Simulation summary

We ran rMS-RPBEl on PrGeSi (Imma) and found that its density of states N(E) averaged over approximately E_F ± 0.2 eV is 1.034 states/eV per atom, its spin polarization near the Fermi level is 61.71 % and its largest single-site spin moment (m_max) is 2.012 μ_B.